Computed values

* [Ce(HO₂)₂(H₂O)₅]⁺ in aqueous solution, square antiprismatic, doublet, ligand bound by 2 O and 1 OH, protonated at O and coordinated O; ligand, in any protonation state: peroxide: ωB97M-V/SMD//B3LYP-D4 with 12 explicit outer waters total intrinsic atomic orbital charge on the outer waters 0.13 e
* aqueous [Fe(C2H7O7P2)(H2O)4]²⁺, octahedral, sextet, ligand bound by 2 phosphoryl O, protonated at alcohol O and phosphoryl O ×3; ligand, in any protonation state: 1-hydroxyethane-1,1-diphosphonate: ωB97M-V/SMD//B3LYP-D4 with 12 explicit outer waters total intrinsic atomic orbital charge on the outer waters 0.93 e